First-principles data

Q: What does r2SCAN give for the V_Si–F complex in TiSi2 (#70) (F adjacent to 2 Ti and 1 Si) (remark: not checked against measurements)?
A: The binding energy of interstitial fluorine to the vacancy excluding ZPE (positive for attraction) is 3.02 eV and the ZPE-corrected binding energy of interstitial fluorine to the vacancy (positive for attraction) is 3.03 eV.

Task: estimate the r2SCAN result for the V_Al–F complex in Ru2Al3 (#139) (energetically preferred Al site, 4 Al and 1 Ru in the coordination shell of F) (remark: not checked against measurements).
Answer: binding energy of interstitial fluorine to the vacancy excluding ZPE (positive for attraction) 1.74 eV and ZPE-corrected binding energy of interstitial fluorine to the vacancy (positive for attraction) 1.75 eV

Q: What does RPBE on rescaled r²SCAN geometries give for the V_Co–F complex in CoAl (#221) (F adjacent to 1 Co and 4 Al) (remark: not checked against measurements; run without spin, though r2SCAN would give the crystal moments)?
A: The binding energy of interstitial fluorine to the vacancy excluding ZPE (positive for attraction) is 2.56 eV and the E_b(F–vacancy) for interstitial F (positive = bound, incl. r²SCAN ZPE) is 2.60 eV.

Task: estimate the RPBE on rescaled r²SCAN geometries result for the V_Al–F complex in RhAl (#221) (F adjacent to 8 Rh and 6 Al) (remark: not checked against measurements).
Answer: binding energy of interstitial fluorine to the vacancy excluding ZPE (positive for attraction) 1.50 eV and E_b(F–vacancy) for interstitial F (positive = bound, incl. r²SCAN ZPE) 1.54 eV

Task: estimate the PBEsol on rescaled r²SCAN geometries result for the V_Ti–F complex in TiSi (#62) (F adjacent to 3 Ti and 3 Si) (remark: not checked against measurements).
Answer: binding energy of interstitial fluorine to the vacancy excluding ZPE (positive for attraction) 1.44 eV and E_b(F–vacancy) for interstitial F (positive = bound, incl. r²SCAN ZPE) 1.46 eV

Q: What does RPBE on rescaled r²SCAN geometries give for the V_Os–F complex in OsAl (#221) (nearest neighbors of F: 2 Al) (remark: not checked against measurements)?
A: The binding energy of interstitial fluorine to the vacancy excluding ZPE (positive for attraction) is 3.16 eV and the E_b(F–vacancy) for interstitial F (positive = bound, incl. r²SCAN ZPE) is 3.18 eV.

Q: What does r2SCAN give for the F–vacancy complex in Ru (#194) (nearest neighbors of F: 3 Ru) (remark: not checked against measurements)?
A: The binding energy of interstitial fluorine to the vacancy excluding ZPE (positive for attraction) is 4.25 eV and the ZPE-corrected binding energy of interstitial fluorine to the vacancy (positive for attraction) is 4.30 eV.

Q: What does r²SCAN+rVV10 on rescaled r²SCAN geometries give for the V_Si–F complex in NiSi (#62) (nearest neighbors of F: 3 Ni) (remark: not checked against measurements)?
A: The binding energy of interstitial fluorine to the vacancy excluding ZPE (positive for attraction) is 2.53 eV and the E_b(F–vacancy) for interstitial F (positive = bound, incl. r²SCAN ZPE) is 2.55 eV.

Q: What does r²SCAN+rVV10 on rescaled r²SCAN geometries give for the V_Al–F complex in ScAl (#221) (F adjacent to 1 Al and 4 Sc) (remark: not checked against measurements)?
A: The binding energy of interstitial fluorine to the vacancy excluding ZPE (positive for attraction) is 1.38 eV and the E_b(F–vacancy) for interstitial F (positive = bound, incl. r²SCAN ZPE) is 1.37 eV.

Q: What does PBEsol on rescaled r²SCAN geometries give for the F–vacancy complex in Mo (#229) (nearest neighbors of F: 5 Mo) (remark: not checked against measurements)?
A: The binding energy of interstitial fluorine to the vacancy excluding ZPE (positive for attraction) is 3.44 eV and the E_b(F–vacancy) for interstitial F (positive = bound, incl. r²SCAN ZPE) is 3.48 eV.

Q: What does RPBE on rescaled r²SCAN geometries give for the V_Mo–F complex in Mo3Al (#223) (F adjacent to 1 Al and 2 Mo) (remark: not checked against measurements)?
A: The binding energy of interstitial fluorine to the vacancy excluding ZPE (positive for attraction) is 3.09 eV and the E_b(F–vacancy) for interstitial F (positive = bound, incl. r²SCAN ZPE) is 3.12 eV.

Q: What does r²SCAN+rVV10 on rescaled r²SCAN geometries give for the F–vacancy complex in Al (#225) (nearest neighbors of F: 3 Al) (remark: not checked against measurements)?
A: The binding energy of interstitial fluorine to the vacancy excluding ZPE (positive for attraction) is 1.09 eV and the E_b(F–vacancy) for interstitial F (positive = bound, incl. r²SCAN ZPE) is 1.08 eV.